Simulation summary

We ran DFT-PBEsol on a neutral gallium-site vacancy in EuGaGe (P63/mmc) (periodic cell with 36 atoms) and found that its degree of spin polarisation around EF is 87.70 %, its total spin magnetic moment of the cell is 82.89 Bohr magnetons and its highest spin magnetic moment among all atomic sites is 6.764 Bohr magnetons.